Computed values

## trigonal Pd$_2$Al$_3$ (space group P$\bar{3}$m1), paired Pd and Al vacancies
RPBE + transition-state theory with r2SCAN vibrations results
remark: the same calculation in r2SCAN missed its lab check on diffusion in compounds; a lower path may exist; an unusually large prefactor, for which the harmonic approximation is untested
log10 of the defect diffusivity in the basal plane in cm²/s at 300 °C: -10.3

## orthorhombic ZrSi (space group Cmcm), native Zr interstitial
PBEsol + transition-state theory with r2SCAN vibrations results
remark: the same calculation in r2SCAN missed its lab check on diffusion in compounds; its lowest form is Zr on Si's site plus Si interstitial; a lower path may exist
base-10 logarithm of the b-axis defect diffusivity in cm²/s at 300 °C: -15.0

## tetragonal Hf$_2$Si (space group I4/mcm), paired Hf and Si vacancies
PBEsol + transition-state theory with r2SCAN vibrations results
remark: the same calculation in r2SCAN missed its lab check on diffusion in compounds
log10 D$_d$ ∥ c (defect diffusivity in cm²/s, T = 300 °C): -9.6

## orthorhombic Al$_2$Ti (space group Cmmm), native Ti interstitial, in the setting with a < b
RPBE + transition-state theory with r2SCAN vibrations results
remark: the same calculation in r2SCAN missed its lab check on diffusion in compounds; a lower path may exist; may not be converged with the cell's size
log10 D$_d$ ∥ c (defect diffusivity in cm²/s, T = 300 °C): -12.8

## orthorhombic Al$_3$Ni (space group Pnma), Ni–vacancy pair on the Al sublattice
r2SCAN + transition-state theory with r2SCAN vibrations results
remark: this method missed its lab check on diffusion in compounds; its lowest form is Ni vacancy plus 2 × Ni on Al's site; a lower path may exist
log10 D$_d$ ∥ c (defect diffusivity in cm²/s, T = 300 °C): -12.9

## Ta2Si (space group I4/mcm), interstitial Ta
r2SCAN + transition-state theory with r2SCAN vibrations results
remark: this method missed its lab check on diffusion in compounds; its lowest form is Ta on Si's site plus Si interstitial
log10 of the defect diffusivity in the basal plane in cm²/s at 300 °C: -14.9

## hexagonal Ti$_5$Si$_3$ (space group P6$_3$/mcm), Si–vacancy pair on the Ti sublattice
r2SCAN + transition-state theory with r2SCAN vibrations results
remark: this method missed its lab check on diffusion in compounds; a lower path may exist; uses lower magnetic states in which it wasn't relaxed
log10 D$_d$ ∥ c (defect diffusivity in cm²/s, T = 300 °C): -18.5

## the Lu adatom on Lu-terminated C15 Al2Lu(100), ideal cut, lowest-energy termination
r2SCAN + transition-state theory with r2SCAN vibrations results
remark: this method missed its lab check on pure metals' adatoms; its lowest form is Lu on Al's site plus Al adatom; uses lower magnetic states in which it wasn't relaxed; this ideal face wouldn't be stable in equilibrium
log₁₀[D/(cm² s⁻¹)] of the defect itself at 300 °C in the slower of two perpendicular surface directions: -14.9
log10 of the surface mass-transfer diffusivity δD in cm³/s at 100 °C along the slower-diffusing of two orthogonal surface axes of a stoichiometric crystal: -35.7
log10 of the surface mass-transfer diffusivity δD in cm³/s at 300 °C along the slower-diffusing of two orthogonal surface axes of a stoichiometric crystal: -26.7
log10 of the surface mass-transfer diffusivity δD in cm³/s at 400 °C along the slower-diffusing of two orthogonal surface axes of a stoichiometric crystal: -24.2

## RhAl (space group Pm-3m), Al on Rh's site paired with one Rh vacancy
r2SCAN + transition-state theory with r2SCAN vibrations results
remark: this method missed its lab check on diffusion in compounds
log10 D$_d$ (D$_d$ in cm²/s, diffusivity of the defect itself, T = 300 °C): -32.7

## Al3V (space group I4/mmm), Al-V divacancy, D022 structure
RPBE + transition-state theory with r2SCAN vibrations results
remark: the same calculation in r2SCAN missed its lab check on diffusion in compounds; a lower path may exist; uses lower magnetic states in which it wasn't relaxed
log10 of the defect diffusivity in the basal plane in cm²/s at 300 °C: -17.9

## hexagonal Pd$_2$Si (space group P$\bar{6}$2m), native Si interstitial
PBEsol + transition-state theory with r2SCAN vibrations results
remark: the same calculation in r2SCAN missed its lab check on diffusion in compounds; the barrier is too low for transition-state theory; the vibrations may not be converged with the k-points; the crystal distorts easily, so it may depend on the cell; may be far off, as the crystal is nearly unstable
log10 D$_d$ ∥ c (defect diffusivity in cm²/s, T = 300 °C): -3.6

## orthorhombic IrSi (space group Pnma), paired Ir and Si vacancies
r2SCAN + transition-state theory with r2SCAN vibrations results
remark: this method missed its lab check on diffusion in compounds; the perfect crystal would probably distort at 0 K; a lower path may exist; the crystal distorts easily, so it may depend on the cell
base-10 logarithm of the b-axis defect diffusivity in cm²/s at 300 °C: -15.1

## the Mo vacancy on Mo/Si-terminated A15 Mo3Si(100), ideal cut, lowest-energy termination
RPBE + transition-state theory with r2SCAN vibrations results
remark: the same calculation in r2SCAN missed its lab check on pure metals' adatoms
log₁₀[D/(cm² s⁻¹)] of the defect itself at 300 °C in the slower of two perpendicular surface directions: -25.8
log10 of the surface mass-transfer diffusivity δD in cm³/s at 100 °C along the slower-diffusing of two orthogonal surface axes of a stoichiometric crystal: -56.0
log10 of the surface mass-transfer diffusivity δD in cm³/s at 300 °C along the slower-diffusing of two orthogonal surface axes of a stoichiometric crystal: -39.4
log10 of the surface mass-transfer diffusivity δD in cm³/s at 400 °C along the slower-diffusing of two orthogonal surface axes of a stoichiometric crystal: -34.8

## surface V_Si on HfSi(001) (FeB prototype, Hf/Si termination), ideal surface with the energetically preferred termination
PBEsol + transition-state theory with r2SCAN vibrations results
remark: the same calculation in r2SCAN missed its lab check on pure metals' adatoms; this ideal face wouldn't be stable in equilibrium
log10 D$_{defect}$ (cm²/s) at 300 °C, ⊥ [010]: -26.1
log10 of the mass-transfer surface diffusivity δ$_s$·D$_s$ in cm^3/s across [010] at 100 °C, stoichiometric composition: -71.2
log10 of the mass-transfer surface diffusivity δ$_s$·D$_s$ in cm^3/s across [010] at 300 °C, stoichiometric composition: -49.1
log10 of the mass-transfer surface diffusivity δ$_s$·D$_s$ in cm^3/s across [010] at 400 °C, stoichiometric composition: -43.0

## cubic Al$_2$Ca (space group Fd$\bar{3}$m), native Ca interstitial
PBEsol + transition-state theory with r2SCAN vibrations results
remark: the same calculation in r2SCAN missed its lab check on diffusion in compounds; its lowest form is Ca on Al's site plus Al interstitial; a lower path may exist
log10 D$_d$ (D$_d$ in cm²/s, diffusivity of the defect itself, T = 300 °C): -10.7

## Si adatom on MnP-structured RhSi(101) with mixed Rh–Si termination, lowest-energy displacement pattern found for the top atoms in the termination's own unit cell
r2SCAN + transition-state theory with r2SCAN vibrations results
remark: this method missed its lab check on pure metals' adatoms; a lower path may exist
log10 D$_{defect}$ (cm²/s) at 300 °C, ⊥ [010]: -8.3
log10 of the mass-transfer surface diffusivity δ$_s$·D$_s$ in cm^3/s across [010] at 100 °C, stoichiometric composition: -32.7
log10 of the mass-transfer surface diffusivity δ$_s$·D$_s$ in cm^3/s across [010] at 300 °C, stoichiometric composition: -24.6
log10 of the mass-transfer surface diffusivity δ$_s$·D$_s$ in cm^3/s across [010] at 400 °C, stoichiometric composition: -22.3

## adsorbed atomic Hf on Al-terminated Al$_3$Hf(112) (D0_22 structure), lowest-energy displacement pattern found for the top atoms in the termination's own unit cell
PBEsol + transition-state theory with r2SCAN vibrations results
remark: the same calculation in r2SCAN missed its lab check on pure metals' adatoms; its lowest form is Hf on Al's site plus Al adatom; a lower path may exist; no saddle was resolved above the path's highest minimum; the saddle point is unconfirmed
log10 D$_{defect}$ (cm²/s) at 300 °C, ⊥ [11$\bar{1}$]: -15.9
log10 of the mass-transfer surface diffusivity δ$_s$·D$_s$ in cm^3/s across [11$\bar{1}$] at 100 °C, stoichiometric composition: -53.4
log10 of the mass-transfer surface diffusivity δ$_s$·D$_s$ in cm^3/s across [11$\bar{1}$] at 300 °C, stoichiometric composition: -38.1
log10 of the mass-transfer surface diffusivity δ$_s$·D$_s$ in cm^3/s across [11$\bar{1}$] at 400 °C, stoichiometric composition: -33.8

## Al3Nb (space group I4/mmm), Al on Nb's site paired with one Nb vacancy, D022 structure
r2SCAN + transition-state theory with r2SCAN vibrations results
remark: this method missed its lab check on diffusion in compounds
log10 of the defect diffusivity in the basal plane in cm²/s at 300 °C: -42.9

## tetragonal LaSi$_2$ (space group I4$_1$/amd), native Si interstitial
r2SCAN + transition-state theory with r2SCAN vibrations results
remark: this method missed its lab check on diffusion in compounds; a lower path may exist
log10 of the defect diffusivity in the basal plane in cm²/s at 300 °C: -7.7

## cubic RuSi (space group Pm$\bar{3}$m), paired Ru and Si vacancies
RPBE + transition-state theory with r2SCAN vibrations results
remark: the same calculation in r2SCAN missed its lab check on diffusion in compounds
log10 D$_d$ (D$_d$ in cm²/s, diffusivity of the defect itself, T = 300 °C): -21.9

## Al vacancy on Al-terminated D513 Cu2Al3(0001), lowest-energy displacement pattern found for the top atoms in the termination's own unit cell
RPBE + transition-state theory with r2SCAN vibrations results
remark: the same calculation in r2SCAN missed its lab check on pure metals' adatoms; this form of the face wouldn't be stable in equilibrium
base-10 logarithm of the defect diffusion coefficient (cm²/s) at 300 °C: -6.2
log10 of the surface mass-transport diffusivity δD (cm³/s) at 100 °C, stoichiometric crystal: -27.5
log10 of the surface mass-transport diffusivity δD (cm³/s) at 300 °C, stoichiometric crystal: -20.9
log10 of the surface mass-transport diffusivity δD (cm³/s) at 400 °C, stoichiometric crystal: -19.1

## osmium monovacancy on the mixed osmium–silicon termination of CsCl-type OsSi(110), unreconstructed surface
r2SCAN + transition-state theory with r2SCAN vibrations results
remark: this method missed its lab check on pure metals' adatoms; uses lower magnetic states in which it wasn't relaxed; this ideal face wouldn't be stable in equilibrium
log10 of the defect diffusivity along [001] in cm²/s at 300 °C: -21.5

## orthorhombic Ni$_2$Si (space group Pnma), native Si interstitial
PBEsol + transition-state theory with r2SCAN vibrations results
remark: the same calculation in r2SCAN missed its lab check on diffusion in compounds; its lowest form is Si on Ni's site plus Ni interstitial
log10 D$_d$ ∥ c (defect diffusivity in cm²/s, T = 300 °C): -9.2

## the Al vacancy on Al/Hf-terminated CrB-type HfAl(001), ideal cut
PBEsol + transition-state theory with r2SCAN vibrations results
remark: the same calculation in r2SCAN missed its lab check on pure metals' adatoms; this ideal face wouldn't be stable in equilibrium
log10 of the defect diffusivity along [100] in cm²/s at 300 °C: -8.0
log10(δD_s / cm³ s⁻¹) at 100 °C along [100], stoichiometric crystal: -31.1
log10(δD_s / cm³ s⁻¹) at 300 °C along [100], stoichiometric crystal: -23.8
log10(δD_s / cm³ s⁻¹) at 400 °C along [100], stoichiometric crystal: -21.8

## extra Si atom adsorbed on the terminating Si/Ti layer of FeB-type TiSi(001), ideal surface with the energetically preferred termination
RPBE + transition-state theory with r2SCAN vibrations results
remark: the same calculation in r2SCAN missed its lab check on pure metals' adatoms; this ideal face wouldn't be stable in equilibrium
log10 D$_{defect}$ (cm²/s) at 300 °C, ⊥ [010]: -14.1

## Ni vacancy on Al-terminated D513 Ni2Al3(10-10), ideal surface with the energetically preferred termination
r2SCAN + transition-state theory with r2SCAN vibrations results
remark: this method missed its lab check on pure metals' adatoms; its lowest form is Al vacancy plus Al on Ni's site; a lower path may exist
log10 D$_{defect}$ (cm²/s) at 300 °C, ⊥ [010]: -24.1
log10 of the mass-transfer surface diffusivity δ$_s$·D$_s$ in cm^3/s across [010] at 100 °C, stoichiometric composition: -48.1
log10 of the mass-transfer surface diffusivity δ$_s$·D$_s$ in cm^3/s across [010] at 300 °C, stoichiometric composition: -34.1
log10 of the mass-transfer surface diffusivity δ$_s$·D$_s$ in cm^3/s across [010] at 400 °C, stoichiometric composition: -30.2

## orthorhombic TiSi$_2$ (space group Fddd), paired Ti and Si vacancies, a < b < c axis setting
RPBE + transition-state theory with r2SCAN vibrations results
remark: the same calculation in r2SCAN missed its lab check on diffusion in compounds; a lower path may exist
log10 D$_d$ ∥ c (defect diffusivity in cm²/s, T = 300 °C): -14.7

## tetragonal Al$_3$Ta (space group I4/mmm), Ta vacancy, tetragonal D0_22-ordered, space group I4/mmm (No. 139)
RPBE + transition-state theory with r2SCAN vibrations results
remark: the same calculation in r2SCAN missed its lab check on diffusion in compounds; a lower path may exist
log10 of the defect diffusivity in the basal plane in cm²/s at 300 °C: -34.7

## tetragonal Re$_2$Al (space group I4/mmm), paired Re and Al vacancies
RPBE + transition-state theory with r2SCAN vibrations results
remark: the same calculation in r2SCAN missed its lab check on diffusion in compounds; a lower path may exist
log10 D$_d$ ∥ c (defect diffusivity in cm²/s, T = 300 °C): -37.8

## aluminum monovacancy on the mixed aluminum–ruthenium termination of Os$_2$Al$_3$-type Ru$_2$Al$_3$(110), unreconstructed surface
r2SCAN + transition-state theory with r2SCAN vibrations results
remark: this method missed its lab check on pure metals' adatoms; its lowest form is Ru vacancy plus Ru on Al's site; this ideal face wouldn't be stable in equilibrium; uses lower magnetic states in which it wasn't relaxed
log10 of the defect diffusivity along [$\bar{1}$10] in cm²/s at 300 °C: -8.5
log10(δD_s / cm³ s⁻¹) at 100 °C along [$\bar{1}$10], stoichiometric crystal: -43.1
log10(δD_s / cm³ s⁻¹) at 300 °C along [$\bar{1}$10], stoichiometric crystal: -31.4
log10(δD_s / cm³ s⁻¹) at 400 °C along [$\bar{1}$10], stoichiometric crystal: -28.1

## monoclinic Al$_8$Mo$_3$ (space group C2/m), paired Al and Mo vacancies, unit cell angle β = 101°
r2SCAN + transition-state theory with r2SCAN vibrations results
remark: this method missed its lab check on diffusion in compounds; a lower path may exist; uses lower magnetic states in which it wasn't relaxed
log10 D$_d$ ∥ c (defect diffusivity in cm²/s, T = 300 °C): -32.8

## Al3Ir (space group P63/mmc), interstitial Al
RPBE + transition-state theory with r2SCAN vibrations results
remark: the same calculation in r2SCAN missed its lab check on diffusion in compounds; may depend on the cell's size; may not be converged with the cell's size; the crystal distorts easily, so it may depend on the cell; an unusually large prefactor, for which the harmonic approximation is untested
log10 D$_d$ ∥ c (defect diffusivity in cm²/s, T = 300 °C): -13.0